HSE06 on r²SCAN+rVV10 geometries gives TiO2 (brookite, 4 Sn in place of Ti per 8 f.u. cell) (one quasi-random cell, stress-free, space group P1) (remark: not checked against measurements; the brookite cell's phonons weren't tested) a calculated band gap of 4.3 eV.
HSE06 on r²SCAN+rVV10 geometries predicts that Si-substituted ZrO2 with the tetragonal P42/nmc structure and an Si cation fraction of 6.25% (clamped to the polar phase's (111) plane at -2% biaxial strain, in its own lowest orientation, one quasi-random Zr30Si2O64 cell) (remark: not checked against measurements) has a calculated band gap (counting any defect levels) of 5.7 eV.
HSE06 on r²SCAN+rVV10 geometries predicts that non-polar orthorhombic (Pbcn) HfO2 with La on 6.25% of the cation sites and compensating vacancies on 1.56% of the O sites, with the dopants filling adjacent cation planes in turn, normal to the polar phase's c axis (stress-free, Hf30La2O63 cell) (remark: not checked against measurements) has a calculated band gap (counting any defect levels) of 5.2 eV.
HSE06 on r²SCAN+rVV10 geometries gives LaLuO3 (perovskite) ((001) film at 0% biaxial strain, space group Pnma) (remark: not checked against measurements; 4f levels left out) a calculated band gap of 6.6 eV.
HSE06 on r²SCAN+rVV10 geometries gives polar o-HfO2 (Pca21) with 12.5% Al on the cation sublattice in adjacent-site clusters and 3.12% compensating vacancies on the O sublattice (stress-free, Hf28Al4O62 cell, lowest unconstrained path found for polarization reversal in 32 formula units) a calculated band gap (at the transition state) of 5.1 eV.
DD-PBE0 on r²SCAN+rVV10 geometries predicts that Ga-substituted SrTiO3 perovskite (2 Ga replacing Ti, 1 O vacancy, 8-f.u. cell) (lowest arrangement found, stress-free, space group Pmm2) (remark: not checked against measurements; its symmetry isn't settled) has a calculated band gap of 3.4 eV.
HSE06 on r²SCAN+rVV10 geometries predicts that Bi-substituted polar orthorhombic Hf0.5Zr0.5O2 with Bi on 12.5% of cation sites and 3.12% of the O sites vacant to compensate it (stress-free, one quasi-random Hf14Zr14Bi4O62 cell, lowest unconstrained path found for polarization reversal in 32 formula units) has a calculated band gap (at the transition state) of 3.7 eV.
r²SCAN+rVV10 gives a 5-layer stack of BN in Ab Bc Ca Bc Ab stacking (sites lettered from the bottom, anions in capitals) (remark: not checked against measurements) a calculated band gap of 4.7 eV.
LDA predicts that Mg-doped antipolar orthorhombic Pbca HfO2 with 3.12% Mg on the cation sites and 1.56% charge-compensating O vacancies on the O sites (clamped to the polar phase's (111) plane at +1% biaxial strain, in its own lowest orientation, one quasi-random Hf31MgO63 cell) (remark: not checked against measurements) has a calculated band gap (counting any defect levels) of 3.8 eV.
LDA predicts that polar o-Hf0.5Zr0.5O2 with 6.25% of the cations replaced by Ti ((001) film at +1% biaxial strain, one quasi-random Hf15Zr15Ti2O64 cell) (remark: not checked against measurements) has a calculated band gap (counting any defect levels) of 3.0 eV.
HSE06 on r²SCAN+rVV10 geometries predicts that Zn-doped GaN in the planar-constrained layered hexagonal phase (6.25% cation substitution, compensating vacancies at 2.08% of N sites) (stress-free, one quasi-random Ga45Zn3N47 cell) (remark: this method missed its lab check) has a calculated band gap (counting any defect levels) of 1.6 eV.
HSE06 on r²SCAN+rVV10 geometries predicts that the noncentrosymmetric orthorhombic Pca2₁ polymorph of HfO2 ((101) film at +2% biaxial strain, uniform polarization reversal through the tetragonal structure) has a calculated band gap (at the transition state) of 6.3 eV.
HSE06 on r²SCAN+rVV10 geometries predicts that Ge-doped polar orthorhombic (Pca2_1) Hf0.5Zr0.5O2 with Ge on 6.25% of the cation sites and uncompensated vacancies on 3.12% of the O sites (stress-free, one quasi-random Hf15Zr15Ge2O62 cell) (remark: not checked against measurements) has a calculated band gap (counting any defect levels) of 3.7 eV.
HSE06 on r²SCAN+rVV10 geometries predicts that P42/nmc tetragonal HfO2, Ca on 6.25% of cation sites, compensating O vacancies on 3.12% of O sites (clamped to the polar phase's (111) plane at +2% biaxial strain, in its own lowest orientation, one quasi-random Hf30Ca2O62 cell) (remark: not checked against measurements; the tetragonal cell is distorted, and is tetragonal only on average) has a calculated band gap (counting any defect levels) of 5.8 eV.
HSE06 predicts that monoclinic ZrO2, space group P21/c, doped with strontium (3.12% of cation sites) and containing 1.56% compensating oxygen vacancies (stress-free, one quasi-random Zr31SrO63 cell) (remark: not checked against measurements) has a calculated band gap (counting any defect levels) of 5.3 eV.
LDA gives layered hexagonal (held flat) AlN with In on 8.33% of the cation sites (clamped to the wurtzite phase's (0001) plane at -2% biaxial strain, one quasi-random Al44In4N48 cell) (remark: the same calculation in HSE06 missed its lab check) a calculated band gap (counting any defect levels) of 3.3 eV.
PBEsol predicts that ZB AlN containing 16.7% zinc and 8.33% vanadium (cation basis) (stress-free, one quasi-random Al36Zn8V4N48 cell) (remark: the same calculation in HSE06 missed its lab check; a structure has almost no gap, so the k-mesh may be too coarse) has a calculated band gap (counting any defect levels) of 0.1 eV.
HSE06 on r²SCAN+rVV10 geometries gives Ba-doped antipolar orthorhombic Pbca HfO2 with 3.12% Ba on the cation sites and 1.56% charge-compensating O vacancies on the O sites (clamped to the polar phase's (111) plane at -1% biaxial strain, in its own lowest orientation, one quasi-random Hf31BaO63 cell) (remark: not checked against measurements) a calculated band gap (counting any defect levels) of 5.8 eV.
HSE06 on r²SCAN+rVV10 geometries gives In-doped wurtzite GaN with In on 25% of cation sites (stress-free, one quasi-random Ga36In12N48 cell) (remark: this method missed its lab check) a calculated band gap (counting any defect levels) of 2.4 eV.
HSE06 predicts that La-doped wurtzite GaN with La on 16.7% of cation sites (stress-free, one quasi-random Ga40La8N48 cell) (remark: this method missed its lab check) has a calculated band gap (counting any defect levels) of 2.5 eV.
HSE06 on r²SCAN+rVV10 geometries predicts that ZB GaN containing 8.33% calcium and 8.33% germanium (cation basis) (stress-free, one quasi-random Ga40Ca4Ge4N48 cell) (remark: this method missed its lab check) has a calculated band gap (counting any defect levels) of 2.5 eV.
HSE06 on r²SCAN+rVV10 geometries gives TiO2 (rutile phase, 8-f.u. supercell, 1 Ti replaced with C) (stress-free, space group Cm) (remark: not checked against measurements) a calculated band gap of 3.8 eV.
HSE06 on r²SCAN+rVV10 geometries predicts that Pca2_1 ZrO2:(Y,Sc) with 6.25% Y and 6.25% Sc on the cation sublattice and 3.12% charge-compensating V_O on the O sublattice (stress-free, one quasi-random Zr28Y2Sc2O62 cell, uniform polarization reversal with oxygen crossing the cation planes, through Pbcm) (remark: a more distorted form of the stress-free polar phase is lower) has a calculated band gap (at the transition state) of 4.7 eV.
HSE06 on r²SCAN+rVV10 geometries gives Ga-doped rutile TiO2 with 2 Ga replacing Ti and 1 O vacancy per 8 formula units (lowest arrangement found, (101) film clamped to the lattice of SnO2, space group P1) (remark: not checked against measurements; for one orientation of the dopants) a calculated band gap of 3.8 eV.